First-principles data

At the r²SCAN+SOC level, rhombohedral MoB<sub>2</sub> shows a DOS near E<sub>F</sub> (about ±0.4 eV) of 0.284 states/eV per atom. At the HSE06 hybrid DFT level, a neutral Br vacancy (site 2 of 2) in Na2PbMnBr6 (R3) (30-atom cell) shows a calculated largest energy gap near the Fermi level of 2.198 eV, a calculated HOMO-LUMO gap of 1.315 eV, a M<sub>tot</sub> per cell of 14 Bohr magnetons and a maximum site-projected spin moment of 4.654 Bohr magnetons. According to HSE06 hybrid DFT, a substitutional Co impurity at the Ir site in LaTa<sub>2</sub>Ir<sub>2</sub> (I4/mmm) (substituted fraction x = 1/10) has a DOS near E<sub>F</sub> (about ±0.4 eV) of 0.500 states/eV per atom. According to r2SCAN meta-GGA, a neutral As-site vacancy in Nb<sub>4</sub>NiAs (P4/mcc) (24-site supercell) has a mean outward NN displacement Δr around the defect of -0.055 Å and a displacement d<sub>max</sub> of the most displaced host atom of 0.338 Å. At the HSEsol level, a neutral N interstitial in Sb8Te3 (C2/m) (33-atom cell) shows a DOS near E<sub>F</sub> (about ±0.4 eV) of 0.172 states/eV per atom. At the HSE06+D3 level, a sheet of CuC4N2H4Cl2 (C2/m) (1 layer) shows a vertical distance between the top and bottom atoms of 3.997 Å, a unit-cell parameter a of 3.732 Å and a b lattice parameter of 6.813 Å. According to r2SCAN meta-GGA, Nb<sub>4</sub>VGe<sub>3</sub>(101) (I4/mcm) (thickness t = 11.2 Å) has a DOS near E<sub>F</sub> (about ±0.2 eV) of 0.572 states/eV per atom. According to DFT (PBEsol), K<sub>2</sub>HfH<sub>2</sub>F<sub>4</sub> (Amm2) has a Θ<sub>D</sub> (elastic) of 352.9 K. At the HSE06 hybrid DFT level, a two-dimensional structure of Te<sub>2</sub>As<sub>2</sub>Se shows an electron affinity χ of 4.03 eV. According to r²SCAN+D4, a neutral As-site vacancy (next to 2 Ga and 2 In) in In<sub>7</sub>GaP<sub>6</sub>As<sub>2</sub> (Pm) (32-site supercell) has a calculated largest energy gap near the Fermi level of 0.277 eV and a calculated HOMO-LUMO gap of 0.000 eV. According to HISS, a (11-20) film of HgSnBi2 (about 9 Å thick ({110} on the underlying cubic axes), with Zn for the outermost Hg) has a calculated band gap of 0.00 eV. At the mTASK level, a two-dimensional structure of InSiS<sub>3</sub> (C2/m) (2L) shows an effective mass of electrons of 0.67 m_e. At the DFT-LDA level, the (11-20) surface of RbLaS2 (R-3m) (6.4 Å film) shows a calculated minimum direct band gap of 1.851 eV. According to MACE-MPA-0 (machine-learned potential), a substitutional Hf impurity at the Fe site in FePt<sub>3</sub> (P4/mmm) (substituted fraction x = 1/8) has a substitution energy of -3.34 eV. According to HSE06 hybrid DFT, a (10-10)-cut slab of Zr<sub>6</sub>CO<sub>2</sub> (with a thickness of about 15 Å, orientation given in the ordered crystal's own axes) has a DOS near E<sub>F</sub> (about ±0.2 eV) of 0.544 states/eV per atom. At the DFT-LDA level, a (10-10) film of BaCu2Al (about 7 Å thick (on the ordered crystal's own axes)) shows a WF of 3.45 eV. At the MGGAC level, the (100) surface of In4AlP5 (I-4m2) (4.1 Å film) shows an ionization potential (IP) of 5.99 eV. According to r2SCAN meta-GGA, a neutral Ni-on-Ir antisite (next to 10 Ir and 2 Ni) in Ir<sub>3</sub>Ni (Pmmm) (32-site supercell) has a mean outward NN displacement Δr around the defect of -0.014 Å and a displacement d<sub>max</sub> of the most displaced host atom of 0.028 Å. At the HSE06 hybrid DFT level, Co substituting for Pd in CaPd2NiGa4 (R-3m) (1 in 8) shows a substitution energy of 1.74 eV. At the DFT (PBEsol) level, ScVPd<sub>14</sub> (P4/mmm) shows a DOS near E<sub>F</sub> (about ±0.4 eV) of 1.125 states/eV per atom, a spin polarization near the Fermi level of 3.81 % and a maximum site-projected spin moment of 0.401 Bohr magnetons. According to GAM, Ga<sub>2</sub>Al<sub>2</sub>PSb<sub>2</sub>As (Pmm2) has a shear modulus (VRH average) of 36.32 GPa, a modulus of elasticity (Hill average) of 88.37 GPa, a highest Gamma-point phonon wavenumber of the calculated cell of 370.4 cm-1, an alloy formation enthalpy from the Pmm2 parent compounds Ga<sub>2</sub>Al<sub>2</sub>PAs<sub>3</sub> and Ga<sub>2</sub>Al<sub>2</sub>PSb<sub>3</sub> of 28.18 meV per atom, a Hill-averaged Poisson ratio of 0.217 and an empirically predicted hardness H<sub>V</sub> of 5.484 GPa. At the r2SCAN meta-GGA level, Zr substituting for Nb in HfNb2Mo3 (P4/mmm) (1 in 8) shows a unit-cell parameter a of 3.246 Å, a cell length c of 9.844 Å, an average distance from the dopant site to its 8 nearest neighbors of 2.828 Å and a change in average atomic volume of 0.848 %. At the r2SCAN meta-GGA level, a neutral Au-on-Cu antisite in BaAuCu (P-6m2) (relative to the pure elements, supercell of 24 atoms) shows an E<sub>form</sub> of -1.06 eV. According to OFR2, BaPtZn (P6<sub>3</sub>/mmc) (remark: doubtful) has a DOS near E<sub>F</sub> (about ±0.4 eV) of 0.400 states/eV per atom. According to r2SCAN meta-GGA, Mn<sub>2</sub>AlSi(110) (P4/mmm) (thickness t = 6.1 Å) has a mean nearest-neighbour distance of 2.457 Å, a separation of the film's two opposite outermost atomic planes of 4.774 Å and a shortest interatomic distance of 2.424 Å. According to r2SCAN meta-GGA, MgBeSe<sub>2</sub>(010) (Cm) (thickness t = 7.7 Å) has a γ<sub>surf</sub> of 0.44 J m-2. At the r²SCAN+SOC level, a substitutional Hf impurity at the Zr site in ZrCu<sub>2</sub>Ga (P6<sub>3</sub>/mmc) (substituted fraction x = 1/8) shows a substitution energy of 0.20 eV. According to r²SCAN+D3(BJ), Ag substituting for Mg in Ba2MgGa7 (P-4m2) (1 in 4) has a substitution energy of 0.34 eV. According to r2SCAN meta-GGA, Sn<sub>3</sub>Pb<sub>3</sub>O<sub>8</sub> (Pm) has a mean atomic volume of 17.2 Å3/atom. At the SOGGA level, a substitutional Au impurity at the Zn site (5-fold site) in CaPdZn<sub>2</sub>Ge (C2) (substituted fraction x = 1/10) (remark: doubtful: the cells may differ in a second way, such as a distortion that only some of them made, so their differences needn't come from the stated change) shows a DOS near E<sub>F</sub> (about ±0.4 eV) of 0.425 states/eV per atom. At the r2SCAN meta-GGA level, YLuCu<sub>4</sub>O<sub>8</sub> (I-4) shows a DOS near E<sub>F</sub> (about ±0.4 eV) of 0.240 states/eV per atom, a spin polarization near the Fermi level of 87.63 %, a maximum site-projected spin moment of 0.322 Bohr magnetons and an alloy formation enthalpy from the I41/a parent compounds LuCu<sub>2</sub>O<sub>4</sub> and YCu<sub>2</sub>O<sub>4</sub> of 0.235 meV per atom. At the r2SCAN meta-GGA level, NbPd<sub>7</sub> (I4/mmm) shows a formation enthalpy of -0.30 eV atom⁻¹.